Sr3In2Bi4 [No. 58] | r2SCAN+rVV10 | EFG V_zz (In) -5.06 ×10²¹ V/m² | asymmetry parameter of the electric field gradient at In 0.58 | In NQCC (absolute value) 94.5 MHz | highest ν_NQR(In) 15.3 MHz
ordered Mg2Sn0.5Si0.5 [No. 123] | r2SCAN | ⟨V_Bader⟩(Mg) 7.6 Å3 | ⟨V_Bader⟩(Sn) 58.1 Å3 | ⟨V_Bader⟩(Si) 52.0 Å3
BaTh(PO4)2 [No. 15] | r2SCAN | bulk elastic modulus 75 GPa
RhPt2Ge4 [C2/m] | r2SCAN (remark: metallic, and in good metals electrons carry most of the heat) | Pugh ratio (K/G) 2.02 | P-wave velocity V_P 4.61 km/s | v_t 2.52 km/s | Debye velocity 2.81 km/s | characteristic Debye temperature Θ 326 K | amorphous limit of the lattice thermal conductivity 0.82 W m⁻¹ K⁻¹
Ba4CoOs2O12 [R-3m] | r2SCAN+U | density of states at the Fermi energy 0.28 per eV per atom
TlHgRu2O8 [No. 12] | r2SCAN | distance to the convex hull 133 meV/atom | cohesive energy E_c 3.90 eV/atom | D_calc 6.40 g/cm^3 | formation energy with SOC -0.721 eV/atom
LiPuF6 [No. 148] | r2SCAN+U | ⟨V_Bader⟩(Li) 2.9 Å3 | ⟨V_Bader⟩(Pu) 14.6 Å3 | ⟨V_Bader⟩(F) 15.4 Å3
Zn2MnF6 [No. 146] | r2SCAN+U | 15 component of the elastic stiffness tensor in Voigt notation 1.7 GPa
silver(I) permanganate (AgMnO4) [No. 14] | r2SCAN | bulk elastic modulus 35 GPa
ThCu3Al2 [Cmmm] | r2SCAN | Im ε_inter at ħω = 3 eV 12 | Im ε_inter at ħω = 5 eV 11
K2CeAg2Se4 [No. 12] | r2SCAN+rVV10 | volume per atom 26.5 Å3/atom
Rb2KTl3Br6 [No. 12] | r2SCAN+rVV10 | m* of holes at 25° from the c-axis 3.3 m_0 | hole effective mass along [010] 4.3 m_0 | m*_h (12° off [101]) 6.9 m_0